Computed values

| crystal | symmetry | case | method | remark | activation energy for diffusion with a frozen-in vacancy concentration [eV] |
|---|---|---|---|---|---|
| IrSi | Pnma, #62 | vacancy-assisted Cr migration, Ir sublattice, paired with V_Ir, lattice parameters b < a < c | optB86b-vdW on r2SCAN geometries | the same calculation in r2SCAN missed its lab check | 2.72 |
| HfN | Fm-3m, #225 | vacancy-assisted Cd migration, Hf-site substitutional–vacancy pair, vacancy also on the Hf site | r²SCAN | this method missed its lab check | 4.32 |
| V2AlC | P63/mmc | Mg migration by the vacancy mechanism, on Al's site, paired with a vacancy of Al | PBEsol on r2SCAN geometries | the same calculation in r2SCAN missed its lab check | 0.89 |
| Ti2CN | I41/amd, #141 | vacancy-assisted Sb migration, ordered alloy, substitutional on the Ti site, paired with a Ti vacancy | PBEsol on r2SCAN geometries | the same calculation in r2SCAN missed its lab check | 4.09 |
| MoN | Pnma | V migration by the vacancy mechanism, on Mo's site, paired with a vacancy of Mo, axes b < c < a | r²SCAN | this method missed its lab check; the perfect host can distort, which makes this less sure | 2.34 |
| IrO2 | P42/mnm, #136 | vacancy-assisted Au migration, Ir-site substitutional–vacancy pair, vacancy also on the Ir site | r²SCAN | this method missed its lab check; a structure wasn't relaxed in its final electronic state | 4.46 |
| NiSi2 | Fm-3m | Au migration by the vacancy mechanism, on Si's site, paired with a vacancy of Si | r²SCAN | this method missed its lab check | 1.61 |